DFT results

* tantalum disilicide in P6_222, Li substitutional on Ta, rich limits set by the pure elements or spontaneous vacancies, ignoring other compounds: r²SCAN (remark: not checked against measurements) Li impurity formation energy in the Ta-rich limit, referenced to bulk Li 2.29 eV, Li impurity formation energy in the Si-rich limit, referenced to bulk Li 0.91 eV